DFT results

DFT-PBE run on beta-MoGe2 (space group I4/mmm), +1% biaxial strain in the (001) plane (remark: without LO-TO splitting) finished: highest-frequency Γ mode without LO–TO splitting = 257 cm⁻¹